Simulation summary

Ni3CoSi2 in #187 was studied in RPA@r²SCAN, where its formation energy equals -0.34 eV/atom.
TlFe3Ge2 in #191 was studied in rMS-RPBEl (remark: not the ground state; doubtful: it includes the strain energy of another functional's geometry), where its formation energy equals 0.01 eV/atom.
Co2LaMgSb2 in #164 was studied in r2SCAN meta-GGA, where its formation energy equals -0.45 eV/atom.
Within SevenNet-0 (machine-learned potential), Al2Ba2O5 in #123 is found to have a formation energy of -2.80 eV/atom.
AuRhCo in #129 was studied in DFT-LDA (remark: doubtful: it includes the strain energy of another functional's geometry), where its formation energy equals 0.15 eV/atom.
Within WC, TiPt3Al5 in Imm2 (remark: doubtful: it includes the strain energy of another functional's geometry) is found to have a formation energy of -0.83 eV/atom.
Within MACE-MPA-0 (machine-learned potential), Ba2LuRuO6 in Fm-3m (started as Fm-3m) is found to have a formation energy of -2.63 eV/atom.
Al2Ga2Sc3N7 in #160 was studied in DFT (PBEsol), where its formation energy equals -1.27 eV/atom.
Within MACE-MPA-0+D3(BJ) (machine-learned potential), CBrAs in R3m is found to have a formation energy of 1.00 eV/atom.
GaCuMgTe3 in #8 was studied in DFT-LDA, where its formation energy equals -0.41 eV/atom.
Within DFT-LDA, SrNaSb in #194 is found to have a formation energy of -0.89 eV/atom.
CuLiMgGeSTe3 in #1 was studied in DFT-LDA, where its formation energy equals -0.50 eV/atom.
ZnGa2S4 in P-3m1 was studied in vdW-DF (remark: doubtful: it includes the strain energy of another functional's geometry), where its formation energy equals -0.71 eV/atom.
Co2Te in #63 was studied in optB86b-vdW (remark: doubtful: it includes the strain energy of another functional's geometry), where its formation energy equals -0.02 eV/atom.
AcKCl4 in #74 was studied in r2SCAN meta-GGA, where its formation energy equals -2.64 eV/atom.
Within AM05, Ta3Ba4LiO12 in #229 (remark: doubtful: it includes the strain energy of another functional's geometry) is found to have a formation energy of -2.89 eV/atom.
Ti2ZrS in #63 was studied in PET-OMat-S (machine-learned potential), where its formation energy equals -0.89 eV/atom.
A15 niobium-germanium was studied in HSE06 hybrid DFT (remark: doubtful: it includes the strain energy of another functional's geometry), where its formation energy equals -0.40 eV/atom.
In3Ag4SbO4S4 in #107 was studied in DFT (PBEsol), where its formation energy equals -0.62 eV/atom.
Al3B5N5Sb3 in #156 was studied in rev-vdW-DF2, where its formation energy equals 0.13 eV/atom.
CoPbNaH6 in #8 was studied in DFT (PBEsol), where its formation energy equals -0.05 eV/atom.
VTiS4 in #164 was studied in rVV10, where its formation energy equals -1.19 eV/atom.
Sn2H2Cl4 in #14 was studied in PET-OMat-S (machine-learned potential) (remark: doubtful: it includes the strain energy of another functional's geometry), where its formation energy equals -0.65 eV/atom.
Within r2SCAN meta-GGA, In3GaTeS3 in Pm is found to have a formation energy of -0.58 eV/atom.
PdCo3 in #187 was studied in DFT (PBEsol), where its formation energy equals 0.09 eV/atom.
Na3Rb2Br5 in #12 was studied in DFT (PBEsol), where its formation energy equals -1.73 eV/atom.
Within PET-OMat-S (machine-learned potential), La3TiSb5 in P63/mcm is found to have a formation energy of -1.01 eV/atom.
Within DFT (PBEsol), NiCo in #166 is found to have a formation energy of 0.01 eV/atom.
Within HSE06+D3(BJ), C2H10N2Se5 in P21212 (remark: doubtful: it includes the strain energy of another functional's geometry) is found to have a formation energy of -0.05 eV/atom.
Within r2SCAN meta-GGA, RhPdAs in P4/nmm is found to have a formation energy of -0.50 eV/atom.
Within HSE06 hybrid DFT, MoCu in Pmma (remark: doubtful: it includes the strain energy of another functional's geometry) is found to have a formation energy of 0.35 eV/atom.
tantalum disulfide in #166 was studied in RPA@r²SCAN, where its formation energy equals -1.21 eV/atom. As measured, TaS2 (phase not stated) has a formation enthalpy of -84.6 kcal/mol, or -1.22 eV/atom (298 K).